Computed values

compound  case  theory  remark  result
non-crystalline SiO2 with 4.1 surface OH groups per square nanometer  reaction Mo(CO)6 → Mo(CO)5* + CO at a full inhibitor layer of butylphosphonic acid (bound by BuPO3H2 + OH* → PC4H10O3* + H2O; 3.4 per nm²), less one molecule per cell,, 1.45 nm² cell, gas at 10 Pa  transition-state theory on r²SCAN+rVV10  not checked against measurements; from a constrained structure, not a true saddle; one patch of a glass that a learned potential made; the slab has a lower form; with estimated vibrations  log10 of the prefactor of the reaction from the adsorbed state in s⁻¹ at 250 °C 12.1; lg(k/s⁻¹) for the reaction starting from the adsorbed state, 250 °C -9.7
N dangling bond (backed by two Si) with added F near the interface of nitrided SiO2 on Si(001)  2.0 Å into the amorphous SiO2 from interface 2  r²SCAN  one site in one model; the site was built around H, so may be tight; a lower structure may be missing; not checked against measurements  binding energy relative to an isolated F atom with the Fermi level at the Si valence band maximum (positive = bound) 2.21 eV; F binding energy with respect to the isolated atom, Fermi energy at the centre of the Si band gap (positive if binding is favourable) 1.83 eV; F binding energy with respect to the isolated atom, Fermi energy at the conduction-band edge of Si (positive if binding is favourable) 1.45 eV
adsorbed H2O on a bare β-Si3N4 (0001) surface  coverage 0.67 per nm², intact  RPBE-D3//r²SCAN+rVV10  not checked against measurements; the search probably missed a loosely bound state; the surface is metastable, as it has a lower form; at best metastable, as a reacted form is lower in r2SCAN+rVV10  ΔE_ads (negative means binding) 1.29 eV
C2H4 adsorbed on Ir(111)  1.03 nm² cell  optB88-vdW//rev-vdW-DF2  a forced packing, past saturation  E_ads per adsorbate at 7.8 nm⁻² (average, negative = bound) -0.55 eV
reaction N2* → 2 N* on Al-terminated θ-CuAl2(001)  -  harmonic transition-state theory on RPBE//rev-vdW-DF2  -  log10 of the reverse rate constant in s⁻¹ at 300 °C, per site at unit coverages -15.9; reactive sticking coefficient at 300 °C (log10) -12.9
(Mg, Ta) co-doped rutile TiO2 with 1 Mg and 2 Ta on Ti sites in 8 formula units  lowest arrangement found, stress-free, space group Imm2, the ideal rutile cell's axes a ≤ b, single domain at 0 K and fixed strain  r²SCAN+rVV10 with PBEsol's Born charges and ε∞  this method missed its lab check; functionals disagree on how polar it is; the cell is polar, so this may be a frozen ferroelectric's response; undoped rutile TiO2 comes out much too soft  smallest principal value of the zero-frequency dielectric tensor 121; intermediate principal static dielectric constant 136; largest eigenvalue of the static dielectric tensor 148
HBr(a) → Br(a) + H(a) on the Mo(110) surface predosed with nitrogen to a coverage of 8.0 atoms/nm²  1.12 nm² cell  harmonic transition-state theory on optB88-vdW//rev-vdW-DF2  the same calculation in rev-vdW-DF2 missed its lab check on clean surfaces' barriers; the layer rearranges into a higher form than its reference, and a lower one may exist; the barrier may be far too high, as the top wasn't joined to the reactant; no saddle, as the path falls straight to the products  log10 of the rate constant of the forward reaction in s⁻¹ at 200 °C 7.7; log10 of the rate constant of the forward reaction in s⁻¹ at 300 °C 8.7; log10 of the rate constant of the forward reaction in s⁻¹ at 400 °C 9.4; log10 of the reverse rate constant in s⁻¹ at 300 °C, per site at unit coverages 0.1
N dangling bond bonded to three Ga in the Al2SiO5/GaN(0001) interfacial region  1.1 Å into the GaN from interface 2, the N face, (000-1), of GaN against Al2SiO5, total charge 0, reaction: N• + H2 → N-H + H  LC-ωPBE  one path at one site in one model; the released atom ends up bonded, not free; not checked against measurements  energy of the final state with respect to the neutral dangling bond plus free H2 -0.26 eV; ΔE of reaction, isolated reactants to isolated products -0.42 eV
gaseous NbF2  name: niobium difluoride  ωB97M-V//ωB97X-D3(BJ)  -  weight of Nb-centered 5s orbitals in the relaxed anion's excess-electron orbital 76 %; weight of Nb-centered 4d orbitals in the relaxed anion's excess-electron orbital 23 %; RMS radius of the excess-electron orbital in the relaxed anion 2.4 Å
amorphous multicomponent oxide with In, Ga and Zn cations in a mole ratio of 1:2:1  In atom (neighbours O at 2.10, 2.12, 2.15, 2.17, 2.20 and 2.37 Å; nearest metal Zn at 2.89 Å; 5.36 Å from the defect) at an O vacancy holding one H (charge 0; as H on metal; the missing O was bonded to 2 In and 1 Ga; nearest metals Zn at 1.7 Å, Ga at 1.9 Å, In at 2.4 Å, In at 2.5 Å and In at 3.8 Å)  r²SCAN  a learned potential made the glass; it may ionize in a larger cell; this form is never the stable one in HSE06  integrated s spin density within the atom's PAW sphere 0.006 electrons; n_p↑ − n_p↓ within the atomic PAW sphere 0.003 electrons; d-orbital spin population in the atom's PAW sphere 0.001 electrons
amorphous HfO2 with 6.7 OH per nm²  reaction HfCl4 → HfCl3* + Cl* at a full inhibitor layer of bis(dimethylamino)dimethylsilane (bound by SiMe2(NMe2)2 + H* → SiC4H12N* + C2H7N; 1.7 per nm²), 1.19 nm² cell, gas at 10 Pa  transition-state theory on HSE06-D3(BJ)//r²SCAN+rVV10  not checked against measurements; includes a rearrangement of the surface; one patch of a glass that a learned potential made; with estimated vibrations  lg(k/s⁻¹) for the reaction starting from the adsorbed state, 250 °C 2.0
a single O adatom on Cu(111)  -  r²SCAN+rVV10  not checked against measurements  energy of adsorption from the free atom (negative for stable adsorption) -4.575 eV
gas-phase dissociation Hf(MeCp)2Me(OMe)⁺ → Hf(MeCp)Me(OMe) + MeCp⁺  -  ωB97M-V//ωB97X-D3(BJ)  not checked against measurements; a ground state's spin is unsure  energy of dissociation at 0 K 4.62 eV
bare (100) face of TiN  Si atom (bonded to 2 H, and to Ti of the surface) of intact adsorbed SiH2I2, coverage 0.86 per nm²  RPBE ΔSCF on r²SCAN+rVV10 geometries  its lab check passed, but had no case like this; partly dissociated, with a bond stretched by over 18%  binding energy of the Si 2p3/2 photoemission line (zero at the Fermi level, calibrated using one measured line) 99.75 eV
gaseous FeI(CO)3  name: tricarbonyliodoiron  PBE0-D3(BJ)//ωB97X-D3(BJ)  not checked against measurements; a ground state's spin is unsure  VIE 8.32 eV; adiabatic ionization energy (AIE) 7.83 eV; adiabatic electron affinity EA_ad 2.75 eV
amorphous multicomponent oxide with In, Ga and Zn cations in a mole ratio of 2:2:1  Ga atom (bonded to 4 O; 3.16 Å from the defect) at interstitial H (charge -1; as a hydroxyl; nearest metals Ga at 2.5 Å, In at 2.7 Å, Ga at 3.2 Å, In at 3.2 Å and Ga at 3.5 Å)  r²SCAN  such values missed their lab check; a learned potential made the glass; it may ionize in a larger cell; metals trap two of the electrons, and in HSE06 such forms are almost never as stable as charge +1; includes a lasting rearrangement of the glass  ⁷¹Ga NMR quadrupolar coupling parameter C_Q 17.4 MHz; asymmetry η_Q of the quadrupole coupling tensor 0.49